First-principles data

Ba<sub>2</sub>Co<sub>2</sub>AlF<sub>11</sub> [P3<sub>2</sub>, trigonal] / r²SCAN+U, for one domain at 0 K / size of the longitudinal piezoelectric coefficient d along c 21.8 pC/N
Na<sub>2</sub>CdGeO<sub>4</sub> [I-4, tetragonal] / r²SCAN, for one domain at 0 K / size of the longitudinal piezoelectric coefficient d along c 0.0 pC/N
Ni<sub>2</sub>Mo<sub>3</sub>O<sub>8</sub> [P6<sub>3</sub>mc, hexagonal] / r²SCAN+U, for one domain at 0 K / size of the longitudinal piezoelectric coefficient d along c 0.5 pC/N
Li4Ni3Ti5O16 [Cm] / r²SCAN+U, for one domain at 0 K / size of the longitudinal piezoelectric coefficient d along c 4.8 pC/N
tetragonal Na2HgGeO4 [I-4, #82] / r²SCAN, for one domain at 0 K / size of the longitudinal piezoelectric coefficient d along c 0.0 pC/N
Mg<sub>3</sub>MnSe<sub>4</sub> [P-43m, cubic] / r²SCAN+rVV10, for one domain at 0 K / size of the longitudinal piezoelectric coefficient d along c 0.0 pC/N
CrZrSbO6 [P42nm] / r²SCAN+U, for one domain at 0 K / size of the longitudinal piezoelectric coefficient d along c 1.3 pC/N
zinc oxide [F-43m, cubic] / r²SCAN, for one domain at 0 K / size of the longitudinal piezoelectric coefficient d along c 0.0 pC/N
Sc<sub>2</sub>Zr<sub>5</sub>O<sub>13</sub> [R3, rhombohedral] / r²SCAN, for one domain at 0 K / size of the longitudinal piezoelectric coefficient d along c 2.9 pC/N